Computed values

## (111) slab in vacuum with 5 cation layers cut from bulk rhombohedral HfO$_{2}$ (space group R3), indexed on a 5.1 × 5.1 × 5.1 Å cell, 1×2 cell, with 1 × (O²⁻ added on the positive face and O²⁻ taken off on the negative face) per 88 Å² cell, faces named by its polarization as cut
PBEsol on r2SCAN+rVV10 geometries results
remark: not checked against measurements; the film left that phase as it relaxed, and what it became depends on the search
surface excess energy per unit area relative to the parent crystal, averaged over both sides: 0.864 J/m2
energy difference E − E$_{m}$ (m: bulk monoclinic P21/c phase): 430.0 meV per cation
difference in vacuum energy level, positively poled face minus negatively poled face: 0.01 eV

## free-standing ZrO$_{2}$ slab (parent phase: polar orthorhombic Pca21, orientation: (111), cation layers: 3), bare surfaces, in-plane lattice vectors optimized, as-cleaved areas, polar c-axis, faces assigned from the as-cleaved polarization
one-shot HSE06 on r2SCAN+rVV10 orbitals and geometries results
remark: not checked against measurements; the film left that phase as it relaxed, and what it became depends on the search
surface excess energy per unit area relative to the parent crystal, averaged over both sides: 0.944 J/m2
energy difference E − E$_{m}$ (m: bulk monoclinic P21/c phase): 511.7 meV per cation

## free-standing Hf$_{0.5}$Zr$_{0.5}$O$_{2}$ slab (parent phase: polar orthorhombic Pca21, orientation: (101), cation layers: 8), P ∥ c, alternating Hf/Zr planes, 1×2 cell, 3 OH⁻ (+ face) and 3 H⁺ (− face) adsorbed per 74 Å²
r2SCAN on r2SCAN+rVV10 geometries results
remark: not checked against measurements; includes the effect of the field from its faces' net charge
surface excess energy per unit area relative to the parent crystal and gaseous H$_{2}$O at 0 K, averaged over both sides: 1.154 J/m2
relative energy (references: bulk monoclinic P21/c and free H$_{2}$O, 0 K): 386.0 meV per cation
ΔE per surface charge pair added by H$_{2}$O uptake, vs. the bare slab (negative if favorable): -2.441 eV